Calculated properties

With SCAN+rVV10, we obtain for the neutral Li interstitial (Li<sub>i</sub>) in CaInGaF<sub>6</sub> (space group P312) (relative to the pure elements, supercell of 27 atoms) (remark: doubtful: it includes the strain energy of another functional's geometry) a ΔE<sub>f</sub> of -1.42 eV.
With HSEsol, we obtain for a thin (10-10)-oriented layer of Ca<sub>2</sub>Ag (approx. thickness 7 Å, Mg instead of the outermost Ca) a computed bandgap energy of 0.00 eV.
With r²SCAN, we obtain for Sb at the Sn position (SbSn) in TlSnGaF<sub>6</sub> (space group P3) (1 in every 6 substituted) an energy of substitution of 3.14 eV.
With GGA-PBEsol, we obtain for Ti at the Zr position (TiZr) in Sc<sub>2</sub>ZrN<sub>3</sub> (space group P-3m1) (1 in every 4 substituted) a near-Fermi-level density of states (DOS, window half-width ≈ 0.4 eV) of 0.193 states/eV per atom.
Calculations on the tetragonal hafnium oxide(100) surface (5.3 Å thick) with WC (remark: doubtful: it includes the strain energy of another functional's geometry) yield a surface energy σ of 1.88 J m⁻².
Calculations on the Sn<sub>2</sub>Te<sub>5</sub>(010) surface (space group C2/m) (4.3 Å thick) with WC yield an ionization potential of 4.84 eV.
Calculations on the neutral Ba vacancy (VBa) in Ba<sub>6</sub>Ga<sub>5</sub>O (space group R-3c) (24 atoms per supercell) with rev-vdW-DF2 (remark: doubtful: the average over energy may be far from the value at the Fermi level itself, and can even change the other way) yield a near-Fermi-level density of states (DOS, window half-width ≈ 0.4 eV) of 0.477 states/eV per atom.
With r²SCAN, we obtain for ZnGeO3 (space group Pnma) a heat of formation of -1.71 eV per atom.
Calculations on TaCu<sub>2</sub>Zn<sub>3</sub> (space group P4/mmm) with HSE yield a computed bandgap energy of 0.00 eV.
With GGA-PBEsol, we obtain for a (100) film of EuZnSbF (about 8 Å thick, with As for the outermost Sb) an ionization potential of 2.59 eV.
Calculations on NaMoO<sub>2</sub> (space group P-1) with WC yield a near-Fermi-level density of states (DOS, window half-width ≈ 0.4 eV) of 0.016 states/eV per atom.
With PET-OMat-S+D3(BJ) (machine-learned potential), we obtain for In3GaSe4 (space group P3m1) a bulk modulus K of 27 GPa.
Calculations on HfAu5 (space group C2/m) with GGA-PBEsol yield a bulk modulus K of 167 GPa.
With optPBE-vdW, we obtain for NbIr3 (space group Pm-3m) a near-Fermi-level density of states (DOS, window half-width ≈ 0.4 eV) of 0.461 states/eV per atom.
With r²SCAN, we obtain for Zr3Ti5Co2Ag6 (space group I4mm) (remark: doubtful: the cells may be in different spin or electronic states, so their differences needn't come from the stated change) a magnetization M of 0.44 μB per atom.
With r2SCAN+rVV10+SOC, we obtain for a 2D slab of ruthenium(III) iodide (space group R-3) (number of layers: 2) a work function of 5.49 eV.
Calculations on Mo<sub>12</sub>RhPb<sub>3</sub> (space group Fm-3) with r²SCAN yield a heat of formation of 0.32 eV per atom.
With GGA-PBEsol, we obtain for the neutral H interstitial (H<sub>i</sub>) in Y<sub>2</sub>Pt<sub>5</sub>Cu<sub>5</sub> (space group Pmmm) (24 atoms per supercell) a near-Fermi-level density of states (DOS, window half-width ≈ 0.4 eV) of 0.377 states/eV per atom.
Calculations on BaIn<sub>4</sub>Ge<sub>2</sub> (space group P4<sub>2</sub>/mnm) with r²SCAN yield a near-Fermi-level density of states (DOS, window half-width ≈ 0.4 eV) of 0.438 states/eV per atom.
With r2SCAN+D3(BJ)+SOC, we obtain for NbAg<sub>2</sub> (space group P6/mmm) an atomic volume of 16.8 Å^3/atom.
With TASK, we obtain for I at the S position (IS) in Cs<sub>4</sub>SSe (space group R-3m) (1 in every 4 substituted) a maximum local spin moment of 0.011 μB.
Calculations on Hg at the In position (HgIn) in Mg<sub>2</sub>InPN<sub>4</sub> (space group Pmn2<sub>1</sub>) (1 in every 8 substituted) with PBEsol+D3 yield a total spin magnetic moment of the cell of 0.960 μB and a maximum local spin moment of 0.311 μB.
Calculations on a sulfur substitutional on bismuth (4-fold site) in Bi₃IrO₇ (space group Cmcm) (sublattice concentration 1/12) with PET-MAD-S 1.6 (machine-learned potential) (remark: doubtful: the cell's symmetry or starting geometry may have kept it from a lower structure) yield an energy of substitution of 4.05 eV.
Calculations on the Sc<sub>2</sub>InAl<sub>2</sub>N<sub>5</sub>(010) surface (space group Imm2) (4.4 Å thick) with HSE yield an EA of 1.95 eV.